Calculated properties

CdSnAs₂ (No. 156), 2 GPa
functional: PBE+D3
electronic density of states near the Fermi level (within about 0.2 eV): 0.201 states/eV per atom
average band velocity magnitude at EF: 3.055 10⁵ m/s

PtPdGeSi (No. 26), +1.6% uniaxial strain parallel to [001]
functional: SCAN
calculated electronic band gap: 0.00 eV

L12 PtFe3 (Pm-3m)
functional: MACE-MPA-0 (machine-learned potential)
Hill shear modulus: 47.99 GPa
E_VRH: 131.4 GPa
elastic stiffness coefficient c11: 191.5 GPa
elastic stiffness coefficient c12: 155.9 GPa
elastic stiffness coefficient c44: 90.76 GPa
Poisson's ratio (Hill): 0.369

CdHgSeTe (P3m1), +6.75% shear strain between [0001] and [11-20]
functional: PET-OMat-S (machine-learned potential)
strain energy: 5.235 meV per atom
τ_shear: 0.730 GPa

HgZn4Te5 (I-4m2)
functional: SevenNet-l3i5 (machine-learned potential)
E_form: -0.42 eV atom⁻¹

Ag₂In₂Sn (No. 8)
functional: LDA (VWN)
electronic density of states near the Fermi level (within about 0.2 eV): 0.367 states/eV per atom

Co₄Pt₃Pd (No. 47)
functional: DFT-PBEsol
lattice constant a: 2.648 angstrom
b-axis lattice constant: 5.299 angstrom
cell parameter along the c axis: 7.326 angstrom
density: 14.98 g/cc
mean NN distance: 2.618 angstrom
minimum first-shell coordination distance d_min of Co: 2.615 angstrom

WSeS (No. 187), under biaxial strain of +2.4% in the (0001) plane
functional: CHGNet 0.3.0+D3(BJ) (machine-learned potential)
strain energy: 14.69 meV per atom
average in-plane stress (σxx + σyy)/2 (tensile > 0): 5.404 GPa

Cd₂AsCl (No. 156), under biaxial strain of -2.4% in the (0001) plane
functional: DFT-PBE
lattice strain Δd/d0 of the (0001) planes: 2.441 %

CdHg5Se6 (Pm)
functional: DFT-PBE
E_form: -0.28 eV atom⁻¹

Ru₂IrCo (No. 156), under biaxial strain of +1% in the (0001) plane
functional: DFT-PBE
lattice strain Δd/d0 of the (0001) planes: -0.604 %

Mn₂Fe₂PtNi₅ (No. 99)
functional: PET-OMat-S (machine-learned potential)
Hill shear modulus: 67.24 GPa
E_VRH: 177.2 GPa
elastic stiffness coefficient c11: 261.7 GPa
elastic stiffness coefficient c12: 69.44 GPa
elastic stiffness coefficient c13: 146.9 GPa
elastic stiffness coefficient c33: 217.1 GPa

Ge₃Sb₄ (No. 227)
functional: DFT-PBEsol
remark: doubtful: it includes the strain energy of another functional's geometry
E_form: 0.31 eV atom⁻¹

SiO2 (P6222)
functional: WC
E_form: -2.76 eV atom⁻¹
lab value: SiO2 (phase not stated): formation enthalpy -910.7 kJ/mol (298 K)

Ge₂Sn₃SiN₈ (No. 6), (100) biaxial strain, ε∥ = +1.5%, ε⊥ = 0
functional: DFT-PBE
remark: doubtful
hole effective mass (harmonic mean over directions): 2.262 m_e

NaInO₂ (No. 166)
functional: DFT-PBE
volume per atom: 15.8 Å^3/atom